Crystal  Symmetry  Method  Lowest optical phonon at the zone centre (negative if imaginary) [cm⁻¹]
Ta4TiN5  P-6m2  PET-OMat-S (machine-learned potential)  74.24